Within DFT-r2SCAN, Co4Y3La (Imm2) is found to have a DOS within ~0.4 eV of EF of 0.555 states/eV per atom, a spin polarisation of the electronic states near the Fermi level of 5.44 %, a maximum phonon frequency at Γ (simulation cell) of 331.5 cm⁻¹, a maximum spin magnetic moment on a single atom of 1.263 μ_B and a mixing enthalpy with respect to P63/mmc LaCo and P63/mmc YCo of 5.446 meV/atom.

Within DFT-PBEsol, RuMgO4Cl (C2/m) is found to have a DOS within ~0.4 eV of EF of 0.504 states/eV per atom, a spin polarisation of the electronic states near the Fermi level of 42.25 %, a maximum phonon frequency at Γ (simulation cell) of 918.4 cm⁻¹ and a maximum spin magnetic moment on a single atom of 0.400 μ_B.

Co2NbB2 (Fmmm) was studied in WC, where its DOS within ~0.4 eV of EF equals 0.627 states/eV per atom.

Within vdW-DF, AgCuNb (P6_3/mmc) is found to have a DOS within ~0.4 eV of EF of 0.438 states/eV per atom, a maximum phonon frequency at Γ (simulation cell) of 215.3 cm⁻¹ and a mixing enthalpy with respect to P6/mmm NbCu2 and P6/mmm NbAg2 of 32.21 meV/atom.

CoZnTi4N2 (Amm2) was studied in WC, where its DOS within ~0.4 eV of EF equals 0.637 states/eV per atom.

LaMg2Ca (Immm) was studied in DFT-PBEsol, where its DOS within ~0.4 eV of EF equals 0.940 states/eV per atom.

Ga3RhLa (Fmm2) was studied in DFT-r2SCAN, where its DOS within ~0.4 eV of EF equals 0.545 states/eV per atom and its maximum phonon frequency at Γ (simulation cell) equals 241.6 cm⁻¹.

Within DFT-r2SCAN, Pt3Co3Mo2CrTa3 (P-1) (remark: doubtful) is found to have a DOS within ~0.4 eV of EF of 0.747 states/eV per atom, a spin polarisation of the electronic states near the Fermi level of 0.85 %, a Voigt–Reuss–Hill shear modulus of 96.57 GPa, a Hill-averaged Young's modulus of 250.7 GPa, a maximum phonon frequency at Γ (simulation cell) of 256.6 cm⁻¹ and a maximum spin magnetic moment on a single atom of 2.892 μ_B.

Cu2Rh4Zr5Hf (I4mm) (biaxial ε∥ = +3%, (110) plane) was studied in DFT-r2SCAN, where its DOS within ~0.4 eV of EF equals 0.833 states/eV per atom, its strain energy Es equals 10.15 meV/atom and its half-trace of the in-plane stress tensor (compression negative) equals 3.032 GPa.

Within TM, Au5AgPtCd (Immm) is found to have a DOS within ~0.4 eV of EF of 0.319 states/eV per atom.

Cu3Mg3S4Te2 (P3m1) (1 GPa) was studied in DFT-PBEsol, where its DOS within ~0.4 eV of EF equals 0.534 states/eV per atom.

ZnCaSi (Cmcm) was studied in vdW-DF3-opt1, where its DOS within ~0.4 eV of EF equals 0.289 states/eV per atom.